First-principles data

* BaScSb (P4/nmm): SOGGA enthalpy of formation -0.80 eV per atom
* CaPdGa2Si (Imm2): r2SCAN meta-GGA enthalpy of formation -0.62 eV per atom